orthorhombic CaZnSnSe4 [No. 39] / PET-MAD-S 1.6 (machine-learned potential) / θ_D from elastic constants: 202.9 K
WCrSe4 [P-6m2], Br substituting for Se (next to 3 W), 1 in 16 / PBE (remark: doubtful: the moment doesn't fit the electron count, so bands are partly filled on this k-mesh) / net spin magnetic moment per cell: 0.526 μ_B / largest on-site spin moment: 0.149 μ_B
(010) gamma-Y2Si2O7 surface, t_film = 16.2 Å / r2SCAN / average distance from each atom to its closest neighbor: 1.735 Å / film thickness t from the outermost nuclear positions: 15.25 Å / minimum distance between any two atoms: 1.612 Å
(100) η2-AlCu surface, t_film = 8.9 Å / r2SCAN / specific surface energy: 1.50 J/m2
tetragonal RbWN2F [No. 123] / PET-MAD-S 1.6 (machine-learned potential) / C44: 87.89 GPa / Poisson's ratio (Voigt–Reuss–Hill average): 0.198
rhombohedral HfSiC2 [No. 160], yttrium on the hafnium site (Y_Hf), +2.25% biaxial strain in the (0001) plane (indexed on the ordered cell), 1 in 7 / PBE / a-axis lattice constant: 3.384 Å / unit-cell parameter c: 16.75 Å / average bond length at the dopant site (4 nearest neighbors): 2.308 Å / relative change in volume per atom: 0.942 %
tetragonal BaIn2SiGe [No. 107], neutral germanium vacancy (V_Ge), simulation box of 25 atoms / PBEsol / average outward displacement of the defect's nearest neighbors: -0.124 Å / maximum host-atom displacement: 0.184 Å
thenardite (Na2SO4) [No. 70], (010) facet, t_film = 7.3 Å / rSCAN (remark: doubtful: it includes the strain energy of another functional's geometry) / specific surface energy: 0.52 J/m2
rhombohedral Zn4Hf3ZrO12 [No. 146] / SevenNet-l3i5 (machine-learned potential) / enthalpy of formation: -2.60 eV/atom
(111) Ag surface, t_film = 14.0 Å / PBE / DOS near E_F (about ±0.2 eV): 0.278 states/eV per atom
tetragonal HfZrO4 [No. 115], neutral zirconium vacancy (V_Zr), relative to the pure elements, supercell of 24 atoms / PBE (remark: doubtful: it includes the strain energy of another functional's geometry) / E_form: 15.83 eV
(10-10) L11 NiCu surface [No. 166], t_film = 4.3 Å / PBEsol (remark: doubtful) / magnetization M: 0.21 μB/atom